DFT results

We ran at 0 K, r2SCAN on Na2ZnSiO4 [Pc] and found that its largest clamped Pockels coefficient r is 0.94 pm/V, its largest clamped n³r is 4.0 pm/V and its clamped n³r over the permittivity along the field in the best direction is 0.68 pm/V.
We ran at 0 K, r2SCAN on AgBe3AlS5 [P31m] and found that its largest clamped Pockels coefficient r is 0.81 pm/V, its clamped n³r in the best direction is 11.0 pm/V and its largest clamped n³r over the permittivity along the field is 1.15 pm/V.
We ran at 0 K, r2SCAN+rVV10 on LaN [R3m] and found that its largest clamped Pockels coefficient r is 42.13 pm/V, its clamped n³r in the best direction is 1135.6 pm/V and its largest clamped n³r over the permittivity along the field is 17.25 pm/V.
When NaLaO2 [I41/amd] is calculated with at 0 K, the Pockels tensor, the largest clamped Pockels coefficient r is 0.00 pm/V, the largest clamped n³r over the permittivity along the field is 0.00 pm/V and the clamped n³r in the best direction is 0.0 pm/V.
When NaYRuH6 [F-43m] is calculated with at 0 K, LDA, the largest clamped Pockels coefficient r is 7.58 pm/V, the largest clamped n³r is 102.7 pm/V and the largest clamped n³r over the permittivity along the field is 8.57 pm/V.
We ran at 0 K, r2SCAN on K2Nb2WO9 [P3m1] and found that its largest clamped Pockels coefficient r is 43.26 pm/V, its clamped n³r in the best direction is 470.4 pm/V and its largest clamped n³r over the permittivity along the field is 16.81 pm/V.
We ran at 0 K, r2SCAN+rVV10 on NaBiSe2 [Fdd2] and found that its largest clamped Pockels coefficient r is 71.78 pm/V, its largest clamped n³r is 3874.2 pm/V and its clamped n³r over the permittivity along the field in the best direction is 91.85 pm/V.
We ran at 0 K, the Pockels tensor on K2AlHF4 [P4/mmm] and found that its largest clamped Pockels coefficient r is 0.00 pm/V, its largest clamped n³r over the permittivity along the field is 0.00 pm/V and its clamped n³r in the best direction is 0.0 pm/V.
When LiCa2BiSe4 [Pm] is calculated with at 0 K, r2SCAN+rVV10, the largest clamped Pockels coefficient r is 55.59 pm/V, the largest clamped n³r is 1599.0 pm/V and the clamped n³r over the permittivity along the field in the best direction is 64.75 pm/V.
We ran at 0 K, r2SCAN on W3O6(BO3)2 [P1] and found that its largest clamped Pockels coefficient r is 85.61 pm/V, its clamped n³r in the best direction is 852.0 pm/V and its largest clamped n³r over the permittivity along the field is 21.53 pm/V.
We ran at 0 K, r2SCAN on Cd6Ti6TeO20 [P1] and found that its largest clamped Pockels coefficient r is 29.88 pm/V, its largest clamped n³r is 354.3 pm/V and its clamped n³r over the permittivity along the field in the best direction is 10.15 pm/V.
When LiGaS2 [Pna21] is calculated with at 0 K, r2SCAN, the largest clamped Pockels coefficient r is 1.38 pm/V, the largest clamped n³r is 13.7 pm/V and the clamped n³r over the permittivity along the field in the best direction is 1.81 pm/V.
When K2VO2(BO3) [Pm] is calculated with at 0 K, r2SCAN, the largest clamped Pockels coefficient r is 16.53 pm/V, the clamped n³r in the best direction is 107.3 pm/V and the largest clamped n³r over the permittivity along the field is 14.15 pm/V.
When K2BaSnSe4 [I-42m] is calculated with at 0 K, r2SCAN, the largest clamped Pockels coefficient r is 3.40 pm/V, the largest clamped n³r is 35.5 pm/V and the largest clamped n³r over the permittivity along the field is 3.40 pm/V.
When CsPb2S2F [Cm] is calculated with at 0 K, r2SCAN, the largest clamped Pockels coefficient r is 42.61 pm/V, the clamped n³r in the best direction is 1108.5 pm/V and the largest clamped n³r over the permittivity along the field is 21.26 pm/V.
When Ag2WO4 [P31m] is calculated with at 0 K, r2SCAN, the largest clamped Pockels coefficient r is 78.05 pm/V, the clamped n³r in the best direction is 1281.0 pm/V and the largest clamped n³r over the permittivity along the field is 11.25 pm/V.